ThScTl<sub>5</sub>In (Immm, No. 71)
functional: r2SCAN+rVV10
ΔE<sub>f</sub>: -0.21 eV atom⁻¹

Ba<sub>2</sub>PdBi<sub>4</sub> (Amm2, No. 38)
functional: r2SCAN meta-GGA
ΔE<sub>f</sub>: -0.75 eV atom⁻¹

SrPdN (P42/mmc)
functional: rev-vdW-DF2
ΔE<sub>f</sub>: -0.63 eV atom⁻¹

NaLiBa2F6 (Fm-3m)
functional: r2SCAN meta-GGA
ΔE<sub>f</sub>: -3.70 eV atom⁻¹

ZrNb3C4 (Pm-3m)
functional: r2SCAN meta-GGA
ΔE<sub>f</sub>: -0.72 eV atom⁻¹

NaSb<sub>3</sub>O<sub>4</sub>I<sub>2</sub> (P1, No. 1)
functional: r2SCAN meta-GGA
ΔE<sub>f</sub>: -1.26 eV atom⁻¹

InSbO<sub>4</sub> (P2/c, No. 13)
functional: HSE06 hybrid DFT
ΔE<sub>f</sub>: -1.52 eV atom⁻¹

Zn(NO<sub>3</sub>)<sub>2</sub> (R-3, No. 148)
functional: r2SCAN+rVV10
ΔE<sub>f</sub>: -0.63 eV atom⁻¹
measured: Zn(NO3)2 (Pa-3): formation enthalpy = -483.7 kJ/mol (298 K)

Ba<sub>3</sub>SiO (R-3, No. 148)
functional: HSE06 hybrid DFT
ΔE<sub>f</sub>: -1.04 eV atom⁻¹

LiSc<sub>4</sub>Se<sub>5</sub> (R-3m, No. 166)
functional: r2SCAN+rVV10
ΔE<sub>f</sub>: -1.84 eV atom⁻¹

MgSeS (P2<sub>1</sub>3, No. 198)
functional: r2SCAN+rVV10
ΔE<sub>f</sub>: -1.06 eV atom⁻¹

SnSe (R-3m)
functional: vdW-DF-cx
ΔE<sub>f</sub>: -0.37 eV atom⁻¹
measured: SnSe (Pnma): formation enthalpy = -88.7 kJ/mol (298.15 K)

RbAu (P2<sub>1</sub>2<sub>1</sub>2<sub>1</sub>, No. 19)
functional: r2SCAN meta-GGA
ΔE<sub>f</sub>: -0.31 eV atom⁻¹

Zn<sub>4</sub>Ge<sub>3</sub>Mo<sub>3</sub>O<sub>16</sub> (Pmc2<sub>1</sub>, No. 26)
functional: r2SCAN meta-GGA
ΔE<sub>f</sub>: -1.87 eV atom⁻¹

K<sub>2</sub>Pd(CN)<sub>4</sub> (C2/m, No. 12)
functional: HSE06 hybrid DFT
ΔE<sub>f</sub>: -0.12 eV atom⁻¹

Ti<sub>2</sub>Pd<sub>3</sub> (Cmcm, No. 63)
functional: r2SCAN meta-GGA
ΔE<sub>f</sub>: -0.62 eV atom⁻¹

SrB<sub>2</sub>H<sub>6</sub> (R-3, No. 148)
functional: r2SCAN meta-GGA
ΔE<sub>f</sub>: -0.41 eV atom⁻¹

CaAg<sub>6</sub>P (Cmcm, No. 63)
functional: r2SCAN meta-GGA
ΔE<sub>f</sub>: -0.28 eV atom⁻¹

YSbBr<sub>3</sub>Cl<sub>3</sub> (R3, No. 146)
functional: HSE06+D3
ΔE<sub>f</sub>: -1.55 eV atom⁻¹

Sc5B6 (R-3m)
functional: r2SCAN meta-GGA
ΔE<sub>f</sub>: -0.72 eV atom⁻¹

Sr<sub>2</sub>PdO<sub>3</sub> (Immm, No. 71)
functional: HSE06 hybrid DFT
ΔE<sub>f</sub>: -2.13 eV atom⁻¹

MgZr<sub>3</sub>N<sub>4</sub> (Pm-3m, No. 221)
functional: r2SCAN meta-GGA
ΔE<sub>f</sub>: -1.81 eV atom⁻¹

Cu<sub>2</sub>CoRhO<sub>4</sub> (P-3m1, No. 164)
functional: r2SCAN meta-GGA
ΔE<sub>f</sub>: -0.92 eV atom⁻¹

ArAs<sub>2</sub> (P6<sub>3</sub>/mmc, No. 194)
functional: r2SCAN+D4
ΔE<sub>f</sub>: 0.00 eV atom⁻¹

Hg<sub>2</sub>UO<sub>4</sub> (P2/m, No. 10)
functional: r2SCAN+rVV10
ΔE<sub>f</sub>: -1.97 eV atom⁻¹

LiNiP (P4/nmm)
functional: r2SCAN meta-GGA
ΔE<sub>f</sub>: -0.65 eV atom⁻¹

La3Th5 (Im-3m)
functional: r2SCAN+rVV10
ΔE<sub>f</sub>: 0.04 eV atom⁻¹

LiPdH<sub>3</sub> (Pm-3m, No. 221)
functional: r2SCAN meta-GGA
ΔE<sub>f</sub>: -0.30 eV atom⁻¹

ZnBeSe<sub>2</sub> (Cm, No. 8)
functional: HSE06 hybrid DFT
ΔE<sub>f</sub>: -0.88 eV atom⁻¹

VCuBe<sub>4</sub> (P-3m1, No. 164)
functional: DFT-LDA
ΔE<sub>f</sub>: -0.15 eV atom⁻¹

Y3Co3Si7 (Amm2)
functional: r2SCAN meta-GGA
ΔE<sub>f</sub>: -0.69 eV atom⁻¹

LaIrAlSi (Cmcm, No. 63)
functional: r2SCAN meta-GGA
ΔE<sub>f</sub>: -0.95 eV atom⁻¹